First-principles data

O2Se in Pmc2_1, no. 26 (+0.75% biaxial strain parallel to (100)) was studied in r2SCAN+D4, where its threshold energy for strong absorption (10 per micrometer) equals 4.601 eV, its reflectance at 589 nm equals 12.08 %, its RI at 589 nm equals 2.066, its Im(ñ) at 589 nm equals 0.000, its RI at 193 nm equals 2.156 and its Im(ñ) at 193 nm equals 1.235. In the lab, unstrained O2Se (P42/mbc) shows a refractive index of 1.76 (at 589 nm).